First-principles data

formula  system  theory  remark  result
a-In–Ga–Zn–O with cation ratio In:Ga:Zn = 1:3:2  O atom (bonded to 3 Ga; 3.62 Å from the defect) at interstitial H (charge +1; as a hydroxyl; nearest metals Ga at 2.3 Å, Zn at 2.4 Å, Zn at 2.7 Å, Zn at 2.7 Å and Ga at 3.2 Å)  DFT (r2SCAN)  such values missed their lab check; a learned potential made the glass; the sign means little, as η is near 1  C_Q(¹⁷O) -3.48 MHz; asymmetry parameter of the nuclear quadrupole interaction 0.94
polar orthorhombic (Pca21) Hf₀.₅Zr₀.₅O₂ with Ti on 12.5% of the cation sites  single-domain (111) epitaxial film at 0% in-plane biaxial strain, single Hf₁₄Zr₁₄Ti₄O₆₄ SQS, 1 ∥ long axis, 3 ∥ polarization defined relative to the fluorite phase  DFT (r2SCAN)  not checked against measurements  stiffness matrix element C44 83 GPa; stiffness matrix element C55 67 GPa; stiffness matrix element C66 114 GPa
gaseous TaOF⁺  doublet, cation of: fluorooxotantalum  ωB97X-D3(BJ)  -  energy of zero-point vibrations 0.134 eV
amorphous In-Zn oxide (In:Zn = 2:1)  O atom (bonded to 3 In; 1.90 Å from the defect) at interstitial H (charge -1; as a hydroxyl; nearest metals In at 2.5 Å, In at 2.8 Å, In at 2.8 Å, In at 3.1 Å and In at 3.4 Å)  DFT (r2SCAN)  not checked against measurements; a learned potential made the glass; metals trap two of the electrons, and in HSE06 such forms are almost never as stable as charge +1; includes a lasting rearrangement of the glass; without the cell's charged background, about 0.2 eV higher per unit of positive charge; with the core hole its sign may differ  initial-state ΔBE(O 1s) vs. the O mean in the defect-free film -0.29 eV; O 1s binding energy shift without final-state effects, relative to the same atom in the absence of the defect 0.30 eV